Task: estimate the PET-OMat-S (machine-learned potential) result for Ru4GeSi3 [R3] (remark: without LO-TO splitting).
Answer: highest optical phonon frequency at Γ 421 cm^-1

Task: estimate the MACE-MPA-0 (machine-learned potential) result for Pb2LuAsO6 [P4/mmm].
Answer: enthalpy of formation -1.79 eV/atom

Task: estimate the DFT (PBEsol) result for HFeSe2 [Pnnm].
Answer: maximum first-shell bond length around selenium 1.705 angstrom

Q: What does rev-vdW-DF2 give for α-plumbous oxide (under biaxial strain of +2.25% in the (001) plane)?
A: The out-of-plane strain ε⊥ for the (001) orientation is -3.668 %.

Task: estimate the MACE-MPA-0+D3(BJ) (machine-learned potential) result for 1T-hafnium(IV) sulfide (+1% axial strain in the [1-100] direction).
Answer: elastic strain energy 0.952 meV per atom and σ (uniaxial, tension positive) 1.412 GPa

Task: estimate the DFT (PBEsol) result for GeSi11 [Cm] (remark: doubtful: the gap is so narrow that the bands may be inverted).
Answer: electron effective mass m* 0.27 mₑ

Q: What does DFT (PBE) give for indium aluminum phosphide (In2AlP3) [P3m1]?
A: The mean atomic volume is 24.4 Å³/atom.

Task: estimate the PET-OMat-S (machine-learned potential) result for zirconium vanadium carbide (Zr2VC) [P63/mmc].
Answer: enthalpy of formation -0.22 eV/atom

Q: What does revPBE give for intermetallic PtNi3Al4 [P4/mmm] (under biaxial strain of +0.8% in the (001) plane) (remark: doubtful: it includes the strain energy of another functional's geometry)?
A: The elastic strain energy is -0.221 meV per atom.

Task: estimate the DFT (PBEsol) result for alpha-trisilicon tetranitride [P31c] (under biaxial strain of +1% in the (0001) plane, other dimensions fixed).
Answer: electron effective mass m* 0.73 mₑ
Measurements on Si3N4 (amorphous) find an electron mass of 0.5 m_e (film, approximate value).

Task: estimate the DFT (PBEsol) result for β-Ge3N4 [P63/m].
Answer: bulk modulus K 187 GPa
Experiment gives Ge3N4 (P63/m) a bulk modulus of 218 GPa (β).

Q: What does r2SCAN meta-GGA give for cinnabar-type mercury(II) selenide (same cell size and shape as HgS)?
A: The electron effective mass m* is 0.56 mₑ.
Experiment gives unstrained HgSe (zinc blende, F-43m) an electron mass of 0.03 m_e.

Task: estimate the AM05 result for GaAl2As2P [Cm] (remark: doubtful).
Answer: electron effective mass m* 0.34 mₑ

Task: estimate the HSE06 hybrid DFT result for zinc-blende aluminum monophosphide [F-43m].
Answer: theoretical band gap Eg 2.41 eV
Experimentally, it has a band gap of 2.45 eV (300 K).

Q: What does DFT-LDA give for 2H-MoSe2 [P63/mmc] (at 1 GPa)?
A: The mean atomic volume is 19.0 Å³/atom.

Task: estimate the DFT (PBEsol) result for hafnium(III) nitride (HfN) [P63/mmc] (+2.4% axial strain in the [0001] direction).
Answer: mean lateral strain ε_lat -0.477 %